DFT results

Zn2SnO4 (P4122) with 12.5% of the Zn sites occupied by Ce (3.1×10²¹ cm⁻³) (periodic array of neutral dopants, site beside 4 O, at the undoped r2SCAN lattice, no spin-orbit coupling) was studied in LAK on r2SCAN geometries (remark: not checked against measurements), where its energy shift on doping of the lowest component of the split valence band maximum in the majority-spin channel equals -0.363 eV, its spectral weight of the lowest component of the split valence band maximum in the majority-spin channel equals 10 %, its energy shift on doping of the second-lowest component of the split valence band maximum in the majority-spin channel equals -0.276 eV, its majority-spin spectral weight carried by the second-lowest level arising from the splitting of the valence band maximum (VBM) equals 16 %, its energy shift on doping of the third-lowest valence-band-edge state, majority spin equals -0.210 eV and its SW of the third-lowest valence-band-edge sublevel, majority spin equals 7 %.
Zn2SnO4 (P4122) with 12.5% of the Sn sites occupied by W (1.5×10²¹ cm⁻³) (periodic array of neutral dopants, at the undoped r2SCAN lattice, no spin-orbit coupling) was studied in LAK on r2SCAN geometries (remark: not checked against measurements; dopant states pin the Fermi level, so the carrier count is an estimate), where its energy shift on doping of the lowest component of the split valence band maximum in the majority-spin channel equals -0.114 eV, its spectral weight of the lowest component of the split valence band maximum in the majority-spin channel equals 21 %, its energy shift on doping of the second-lowest component of the split valence band maximum in the majority-spin channel equals 0.002 eV and its majority-spin spectral weight carried by the second-lowest level arising from the splitting of the valence band maximum (VBM) equals 76 %.
InP (space group F-43m) doped with 6.1×10²⁰ cm⁻³ Hg occupying 3.12% of the In sublattice (periodic array of neutral dopants, at the undoped r2SCAN+rVV10 lattice, no spin-orbit coupling) was studied in LAK on r2SCAN geometries (remark: not checked against measurements), where its energy shift upon doping of the lowest component of the split valence band maximum equals -0.553 eV, its SW of the lowest VBM sublevel equals 8 %, its doping shift ΔEv of the second-lowest-energy component of the split VB edge equals 0.130 eV and its spectral weight of the second-lowest sublevel of the split valence band edge equals 91 %.
Zn2SnO4 (P4122) with 3.12% of the O sites occupied by Cl (1.5×10²¹ cm⁻³) (periodic array of neutral dopants, site beside 3 Zn and 1 Sn, at the undoped r2SCAN lattice, site symmetry 1, no spin-orbit coupling) was studied in LAK on r2SCAN geometries (remark: not checked against measurements), where its energy shift upon doping of the lowest component of the split valence band maximum equals -0.145 eV, its SW of the lowest VBM sublevel equals 17 %, its doping shift ΔEv of the second-lowest-energy component of the split VB edge equals -0.061 eV, its spectral weight of the second-lowest sublevel of the split valence band edge equals 38 %, its doping-induced shift of the third-lowest split valence band edge level equals 0.019 eV and its spectral weight of the third-lowest split valence-band-edge level equals 33 %.
Within HSE06 on r2SCAN geometries, MgZnO2 (Pmc2₁) with 12.5% Ce substitution for Zn (2.6×10²¹ cm⁻³) (ordered alloy, periodic array of neutral dopants, at the undoped r2SCAN lattice, no spin-orbit coupling) (remark: not checked against measurements) is found to have an energy shift on doping of the lowest component of the split valence band maximum in the majority-spin channel of -0.514 eV, a spectral weight of the lowest component of the split valence band maximum in the majority-spin channel of 10 %, an energy shift on doping of the second-lowest component of the split valence band maximum in the majority-spin channel of -0.094 eV and a majority-spin spectral weight carried by the second-lowest level arising from the splitting of the valence band maximum (VBM) of 74 %.
2H-phase MoTe2 (P63/mmc) with 3.12% V-for-Mo substitution (dopant concentration 4.1×10²⁰ cm⁻³) (bulk layered crystal, periodic array of neutral dopants, at the undoped r2SCAN+rVV10 lattice, no spin-orbit coupling) was studied in LAK on r2SCAN+rVV10 geometries (remark: not checked against measurements), where its doping-induced shift of the lowest level of the split valence band edge (minority spin) equals -0.251 eV, its spectral weight of the lowest minority-spin level formed by the splitting of the top of the valence band equals 8 %, its ΔE_VBM (doped − undoped, 2nd-lowest sublevel, minority spin) equals 0.065 eV and its 2nd-lowest Ev sublevel spectral weight (minority spin) equals 90 %.
Within HSE06 on r2SCAN geometries, AlN (P63mc) with P on 2.78% of the N sites (1.3×10²¹ cm⁻³) (periodic array of neutral dopants, at the undoped r2SCAN lattice, no spin-orbit coupling) (remark: not checked against measurements; the valence band edge is ill-defined) is found to have an energy shift upon doping of the lowest component of the split valence band maximum of -0.226 eV, a SW of the lowest VBM sublevel of 67 %, a doping shift ΔEv of the second-lowest-energy component of the split VB edge of 0.596 eV and a spectral weight of the second-lowest sublevel of the split valence band edge of 30 %.
Within DFT-r2SCAN, diamond (Fd-3m) with Ga on 1.56% of the C sites (2.8×10²¹ cm⁻³) (periodic array of neutral dopants, at the undoped r2SCAN lattice, no spin-orbit coupling) (remark: not checked against measurements; its carriers are neither clearly free nor bound; the valence band edge is ill-defined) is found to have an energy shift upon doping of the lowest component of the split valence band maximum of -1.016 eV, a SW of the lowest VBM sublevel of 33 %, a doping shift ΔEv of the second-lowest-energy component of the split VB edge of 0.669 eV and a spectral weight of the second-lowest sublevel of the split valence band edge of 63 %.